Calculated properties

[DFT-r2SCAN] rock-salt YP (Fm-3m): total magnetic moment per atom = 0.0 μB/atom
[r²SCAN, from the Fermi surface] Al1 Co4 Ni5 (Cmmm): average plasma frequency = 4.78 eV
[DFT-r2SCAN] Cu12 Hg1 Se24 Si6 Sr5 (C2): K_0 = 34 GPa
[HSE06+D3] Li3(CO3)(OH) (P2_1/c): calculated minimum direct band gap = 7.38 eV, ρ_calc = 2.08 g/cm³, energy relative to the most stable decomposition products = 19 meV per atom
[r²SCANh] Li4Be3V3O12Cl (P-43n): calculated minimum direct band gap = 5.07 eV, ρ_calc = 2.54 g/cm³, energy relative to the most stable decomposition products = -15 meV per atom
[r²SCAN+rVV10] Ba5 F12 K2 (R-3m): K_0 = 52 GPa
[DFT-r2SCAN] Mg2 N9 Zr6 (Cmcm): shear modulus μ = 132 GPa, modulus of elasticity = 330 GPa
[DFT-r2SCAN] K2 Se2 Zn1 (Ibam), (1 1 0) face: surface energy σ = 0.3 J m⁻²
[DFT-r2SCAN] Sn5Te6 (P-1): ρ_calc = 6.29 g/cm³, energy relative to the most stable decomposition products = 39 meV per atom, atomization energy per atom = 2.93 eV atom⁻¹, density of states at the Fermi level = 0.07 per eV per atom
[r²SCAN+rVV10] Cs3IrSn12 (Fm-3): formation energy per atom = -0.1 eV atom⁻¹
[DFT-r2SCAN] H1 Ni8 Si16 (Imm2), spin-unpolarized: calculated E_g = 0.0 eV
[vdW-DF-cx] F3 O3 Sb1 Se1 (R-3m): calculated minimum direct band gap = 2.71 eV
[DFT-r2SCAN] N5 Ta4 Ti1 (R-3m), (10-11) face: surface energy σ = 2.7 J m⁻²
[DFT-r2SCAN] Au1 Mo2 Ti1 (P4/nmm): formation energy per atom = -0.3 eV atom⁻¹
[DFT-HSE06] Ge3 Si1 (P3m1): calculated E_g = 0.7 eV
[DFT-r2SCAN] Sc2ZrInP2S2 (R-3m): total magnetic moment per atom = 0.0 μB/atom
[DFT-HSE06] ZnInO(PO4) (Pnma): calculated E_g = 4.7 eV
[r²SCAN+D4] SiS2 (P21/c): K_0 = 18 GPa
[DFT-r2SCAN] Ba1 Ce1 O4 Sr1 (Pnma): shear modulus μ = 41 GPa, modulus of elasticity = 107 GPa
[DFT-HSE06] SnSe (tin(II) selenide) (Pnma): calculated minimum direct band gap = 1.27 eV, calculated band gap with SOC = 0.97 eV [measured: SnSe (B29, Pnma): band gap = 0.88 eV; SnSe (orthorhombic, Pnma): smallest direct gap = 1.2 eV (300 K)]
[DFT-r2SCAN] Cs2Sc6Se9 (P-31m): ρ_calc = 4.46 g/cm³, energy relative to the most stable decomposition products = 4 meV per atom, atomization energy per atom = 4.74 eV atom⁻¹, density of states at the Fermi level = 0.33 per eV per atom
[DFT-HSE06] Ho1 O4 Pa1 (R-3m) (remark: 4f levels left out): calculated minimum direct band gap = 4.93 eV
[DFT-r2SCAN] Mn5Si3-type Y5Si3, (0001) face: r2SCAN molecular adsorption energy of H2 = -0.15 eV
[DFT-PBEsol] Lu2 Rb3 Sc7 Te12 (C2/m): ρ_calc = 5.82 g/cm³, energy relative to the most stable decomposition products = 18 meV per atom, density of states at the Fermi level = 0.38 per eV per atom